Simulation summary

the gas-phase dissociative ionization e⁻ + Ir(NMe2) → Ir⁺ + NMe2 + 2 e⁻ was studied in ωB97M-V//ωB97X-D3(BJ) (remark: not checked against measurements; a ground state's spin is unsure), where its reaction threshold energy from thermochemistry at 0 K equals 11.60 eV.
Within B2GP-PLYP-D3(BJ)//ωB97X-D3(BJ), the gas-phase dissociative ionization e⁻ + 4-MeC6H4NH2 → C6H6N (SMILES Nc1cc[c]cc1) + CH3⁺ + 2 e⁻ (parent molecule: 4-methylaniline) (remark: this method's mean absolute error is over its lab check's limit) is found to have a reaction threshold energy from thermochemistry at 0 K of 14.18 eV.
the gas-phase dissociative ionization e⁻ + Rh(C5Me5)(C2H4) → Rh(C2H4)⁺ + C5Me5 + 2 e⁻ was studied in ωB97M-V//ωB97X-D3(BJ) (remark: not checked against measurements), where its reaction threshold energy from thermochemistry at 0 K equals 10.17 eV.
Within r2SCAN-D4//ωB97X-D3(BJ), dissociative electron attachment to gas-phase TeOBr yielding TeBr⁻ + O (remark: not checked against measurements) is found to have a reaction threshold energy from thermochemistry at 0 K of 1.54 eV.